| Formula | Symmetry | Case | Method | Remark | Defect formation energy [eV] |
|---|---|---|---|---|---|
| Si | I-43m | neutral Si vacancy (site 4 of 4), 46-atom cell, from the pure elements | SCC-DFTB (tight binding) | - | 3.87 |
| magnesium metatitanate | - | neutral antisite magnesium on the titanium sublattice (MgTi) in a sheet, 30-atom cell, chemical potentials of the pure elements | r2SCAN+D3(BJ)-ATM | doubtful: it includes the strain energy of another functional's geometry | 7.11 |
| cubic zirconium mononitride | - | neutral zirconium-site vacancy (VZr), in the zirconium-rich limit, using a cell of 32 atoms | SevenNet-l3i5 (machine-learned potential) | - | 3.10 |
| ordered Hf₀.₅Zr₀.₅Si | Pmn2₁ | neutral silicon-site vacancy (VSi) (next to 4 Hf, 2 Si and 3 Zr), 32-atom cell, chemical potentials of the pure elements | PBEsol | - | 2.99 |